Computed values

C5H5I3GaN [P21/c] (on the lattice of C5H5Br3GaN) was studied in PET-MAD-S 1.6+D3(BJ) (machine-learned potential), where its incompressibility equals 21 GPa.

Within PET-OMat-S (machine-learned potential), Al3As2Sb [P-3m1] is found to have an incompressibility of 70 GPa.

Within PET-OMat-S (machine-learned potential), Ni3AuAl2 [P6/mmm] is found to have an incompressibility of 127 GPa.

Within DFT (r2SCAN), Cs4Cu2PSb [Amm2] is found to have an incompressibility of 18 GPa.

Within r²SCAN+D3(BJ), C12H8N2Te4 [P-1] is found to have an incompressibility of 19 GPa.

Within PET-OMat-S (machine-learned potential), In2Al2As3Sb [R3m] is found to have an incompressibility of 50 GPa.

Within PET-OMAD-S+D3(BJ) (machine-learned potential), TlNa4Cl5 [Immm] is found to have an incompressibility of 28 GPa.

Li2BaSiO4 [I-42m] was studied in rigid-ion Morse (force field), where its incompressibility equals 82 GPa.

BaRh3Ge2 [P6/mmm] was studied in DFT (PBEsol), where its incompressibility equals 142 GPa.

TaPd2Cu [I4/mmm] was studied in DFT (PBEsol), where its incompressibility equals 226 GPa.

Zn2Hg2Se3S [Pm] was studied in DFT (PBEsol), where its incompressibility equals 60 GPa.

Within DFT (PBEsol), Au2Cu3NiIn2 [Amm2] is found to have an incompressibility of 141 GPa.

Within PET-OMat-S (machine-learned potential), NbMoSiC3 [P3m1] is found to have an incompressibility of 195 GPa.

Within MACE-MPA-0 (machine-learned potential), NaZnCdInS4 [P1] (P1 ordering, 80% unlike pairs) is found to have an incompressibility of 40 GPa.

Within MACE-MPA-0 (machine-learned potential), TiVPd4 [C2/m] is found to have an incompressibility of 159 GPa.

Within rev-vdW-DF2, SrBi2O4 [R-3m] is found to have an incompressibility of 54 GPa.